DFT results

When La₂TeSeHF (Imm2, No. 44) is calculated with DFT-LDA (remark: doubtful: it includes the strain energy of another functional's geometry), the energy of mixing from La2TeSeH2 and La2TeSeF2 in the P-6m2 structure is 6.122 meV/atom.

We ran r2SCAN meta-GGA on KLiMgTe2 (I-4m2) and found that its formation energy is -1.2 eV/atom.

When ScSeF (C2/m, No. 12) ((001) in-plane biaxial strain of +2.25%) is calculated with PBEsol0, the computed band gap is 3.4 eV.

We ran rev-vdW-DF2 on AuCuCl6 (R-3) (remark: without LO-TO splitting) and found that its highest zone-center phonon is 293 cm-1.

We ran vdW-DF3-opt2 on ordered Cd₀.₇₅Hg₀.₂₅Te (R3m, No. 160) (remark: doubtful: it includes the strain energy of another functional's geometry) and found that its formation energy is -0.3 eV/atom.

When dicalcium stannate (P2₁/m, No. 11) (at 4 GPa) is calculated with HSE06 hybrid DFT, the computed smallest direct gap is 4.214 eV. In experiments on Ca2SnO4 (Pbam) at ambient pressure, the band gap is 5.05 eV.

When Cs3K3Br2ClI3 (Cm) is calculated with PET-OMAD-S (machine-learned potential), the volume is 43 Å³/atom.

We ran DFT (PBEsol) on LiSbTe₂ (R3̄m, No. 166) and found that its lowest optical phonon at the zone centre (negative if imaginary) is 66.96 cm⁻¹.

We ran DFT (PBEsol) on ScNi₂Si₂ (I4/mmm, No. 139) (remark: without LO-TO splitting) and found that its highest zone-center phonon is 475 cm-1.

When RbBrF2 (R-3m) is calculated with vdW-DF-cx, the elastic constant C44 is -2.65 GPa.

We ran HSE06 hybrid DFT on YScSe₂ (R3m, No. 160) and found that its computed band gap is 0.0 eV.

When KNa₂H₂F (Amm2, No. 38) is calculated with vdW-DF-cx, the formation energy is -1.1 eV/atom.

We ran MS2 on NaAlTe₂ (I4̄2d, No. 122) (remark: doubtful: it includes the strain energy of another functional's geometry) and found that its formation energy is -0.7 eV/atom.

We ran HISS on silicon(IV) oxide (I4̄2d, No. 122) (+1% [110] uniaxial strain) and found that its computed band gap is 8.5 eV. Experimentally, unstrained SiO2 (amorphous) has a band gap of 9.1 eV.

When CdHfZn₄ (P6/mmm, No. 191) is calculated with DFT-LDA, the volume is 16 Å³/atom.

When CaNiSe2 (Cmcm) is calculated with HSE06 hybrid DFT, the lowest optical phonon at the zone centre (negative if imaginary) is -120.0 cm⁻¹.

When Ti2TaS5Se (P3m1) (at 3 GPa) is calculated with HSE06+D3(BJ), the computed band gap is 0.0 eV.

When elemental barium (Im3̄m, No. 229) ((001) in-plane biaxial strain of -1.5%) is calculated with r2SCAN+D3(BJ)-ATM, the resistivity times mean free path, ρλ (in the basal plane) is 24.18 10⁻¹⁶ Ω m², the resistivity times mean free path, ρλ (along c) is 22.65 10⁻¹⁶ Ω m², the energy relative to the unstrained cell is 1.278 meV/atom and the mean in-plane stress, positive in tension is -0.208 GPa.

We ran rVV10 on titanium triselenide (P2₁/m, No. 11) (strained +3.6% in shear between [010] and [100]) and found that its lowest optical phonon at the zone centre (negative if imaginary) is 39.54 cm⁻¹.

When RhZn₂In (I4̄m2, No. 119) is calculated with r2SCAN meta-GGA, the volume is 15 Å³/atom.

When Ti7AlN2 (Fm-3m) is calculated with r2SCAN+SOC (remark: doubtful: it includes the strain energy of another functional's geometry), the formation energy is -0.9 eV/atom.

When ZrAuCu₄ (F4̄3m, No. 216) ((111) in-plane biaxial strain of +0.8%) is calculated with DFT (PBEsol), the volume is 14 Å³/atom.

We ran PET-OMat-S (machine-learned potential) on ScZrCoZn (P4mm, No. 99) and found that its elastic constant C44 is 38.05 GPa, its Poisson's ratio (Hill average) is 0.335, its longitudinal speed of sound in a polycrystal is 4.810 km/s, its transverse speed of sound in a polycrystal is 2.394 km/s and its elastic Debye temperature is 309.4 K.

We ran optB88-vdW+SOC on NbReSe₂Te₂ (P3m1, No. 156) and found that its magnetic moment is 0.0 μB/atom.

We ran DFT (PBEsol) on LaYPd2O5 (Pm) and found that its shear modulus (Hill average) is 52.19 GPa, its Young's modulus (Hill average) is 140.1 GPa, its highest zone-centre vibration of the computed cell is 598.2 cm⁻¹, its energy of mixing from La2Pd2O5 and Y2Pd2O5 in the P42/m structure is 7.618 meV/atom, its Poisson's ratio (Hill average) is 0.342 and its longitudinal speed of sound in a polycrystal is 5.413 km/s.

We ran LDA (VWN) on ordered Zr₀.₅Ti₀.₅Se₂ (P2/m, No. 10) and found that its density of states within about 0.2 eV of the Fermi level is 0.239 states/eV per atom.

We ran r2SCAN+rVV10 on PtSBr₂ (P2₁/m, No. 11) ((100) in-plane biaxial strain of +1%) and found that its energy relative to the unstrained cell is 0.978 meV/atom and its mean in-plane stress, positive in tension is 0.630 GPa.

We ran PET-OMat-S (machine-learned potential) on Hg₂Be₃S₅ (R3m, No. 160) (remark: without LO-TO splitting) and found that its highest zone-center phonon is 630 cm-1.

When Li₂CdSnSe₂Te₂ (C2, No. 5) (same cell size and shape as Li₂CdGeSe₂Te₂) is calculated with DFT (PBEsol) (remark: doubtful), the mean electronic relative permittivity is 7.906 and the long-wavelength refractive index (mean over directions) is 2.812.

We ran vdW-DF2 on tantalum monophosphide (I4₁md, No. 109) ((001) in-plane biaxial strain of -1.6%) and found that its lowest optical phonon at the zone centre (negative if imaginary) is 127.8 cm⁻¹.

We ran HSE06+D3(BJ) on ScSb₂Se₂S₂Br (C2/m, No. 12) (-2% [010] uniaxial strain) and found that its computed smallest direct gap is 1.911 eV, its energy relative to the unstrained cell is 2.602 meV/atom and its uniaxial stress, positive in tension is -1.810 GPa.

We ran DFT-LDA on CaBe5P4 (P-3m1) and found that its computed band gap is 0.4 eV.